{"formula": "Ti2Co6B", "sg": "Fm-3m", "xc": "DFT-r2SCAN", "589 nm reflectivity [%]": 63.71, "index of refraction n for 589 nm light": 4.886, "optical constant k at λ = 589 nm": 4.383, "index of refraction n for 193 nm light": 1.264, "optical constant k at λ = 193 nm": 2.058}
{"formula": "Al3Ag2IrHf3", "sg": "P-62m", "case": "at 12 GPa", "xc": "DFT-r2SCAN", "589 nm reflectivity [%]": 50.89, "index of refraction n for 589 nm light": 2.971, "optical constant k at λ = 589 nm": 2.903, "index of refraction n for 193 nm light": 2.029, "optical constant k at λ = 193 nm": 2.015}
{"formula": "Ga4NP3", "sg": "P3m1", "case": "+2% uniaxial strain along [1-100]", "xc": "DFT-PBEsol", "589 nm reflectivity [%]": 31.28, "index of refraction n for 589 nm light": 3.520, "optical constant k at λ = 589 nm": 0.244, "index of refraction n for 193 nm light": 1.476, "optical constant k at λ = 193 nm": 2.783}
{"formula": "ScRhIn5", "sg": "P4/mmm", "xc": "DFT-r2SCAN", "589 nm reflectivity [%]": 58.91, "index of refraction n for 589 nm light": 3.185, "optical constant k at λ = 589 nm": 3.673, "index of refraction n for 193 nm light": 0.824, "optical constant k at λ = 193 nm": 2.304}
{"formula": "ZrSi2", "sg": "Cmcm", "case": "+0.75% uniaxial strain along [100]", "experiment": "unstrained ZrSi2 (Cmcm): refractive index = 3.544", "xc": "MVS", "589 nm reflectivity [%]": 51.95, "index of refraction n for 589 nm light": 4.074, "optical constant k at λ = 589 nm": 2.859, "index of refraction n for 193 nm light": 1.914, "optical constant k at λ = 193 nm": 2.790}
{"formula": "Sr2Ir", "sg": "I4/mcm", "xc": "DFT-r2SCAN", "589 nm reflectivity [%]": 45.79, "index of refraction n for 589 nm light": 2.280, "optical constant k at λ = 589 nm": 2.463, "index of refraction n for 193 nm light": 1.087, "optical constant k at λ = 193 nm": 1.069}
{"formula": "Li2MgSiS4", "sg": "Aem2", "xc": "DFT (LDA)", "589 nm reflectivity [%]": 17.41, "index of refraction n for 589 nm light": 2.422, "optical constant k at λ = 589 nm": 0.139, "index of refraction n for 193 nm light": 2.166, "optical constant k at λ = 193 nm": 1.446}
{"formula": "Al5Co2Ru3", "sg": "R-3m", "xc": "DFT-r2SCAN", "589 nm reflectivity [%]": 41.63, "index of refraction n for 589 nm light": 2.971, "optical constant k at λ = 589 nm": 2.143, "index of refraction n for 193 nm light": 2.533, "optical constant k at λ = 193 nm": 1.468}
{"formula": "Bi3Cd4Cs", "sg": "P4/mmm", "case": "on the lattice of RbCd4Bi3", "xc": "DFT-r2SCAN", "589 nm reflectivity [%]": 50.06, "index of refraction n for 589 nm light": 4.211, "optical constant k at λ = 589 nm": 2.564, "index of refraction n for 193 nm light": 0.596, "optical constant k at λ = 193 nm": 1.786}
{"formula": "4H-zinc sulphide", "sg": "P63mc", "case": "+1% biaxial strain in the (11-20) plane, other dimensions held", "experiment": "unstrained ZnS (phase not stated): refractive index = 2.4 (approximate)", "xc": "G0W0+BSE", "589 nm reflectivity [%]": 19.31, "index of refraction n for 589 nm light": 2.568}
{"formula": "Al3Fe5", "sg": "Cmmm", "case": "-1.5% uniaxial strain along [001]", "xc": "DFT-PBEsol", "589 nm reflectivity [%]": 57.62, "index of refraction n for 589 nm light": 3.218, "optical constant k at λ = 589 nm": 3.547, "index of refraction n for 193 nm light": 1.825, "optical constant k at λ = 193 nm": 1.978}
{"formula": "IrSeSO8", "sg": "Cm", "xc": "r²SCAN+D3(BJ)", "589 nm reflectivity [%]": 14.62, "index of refraction n for 589 nm light": 2.179, "optical constant k at λ = 589 nm": 0.320, "index of refraction n for 193 nm light": 1.747, "optical constant k at λ = 193 nm": 0.770}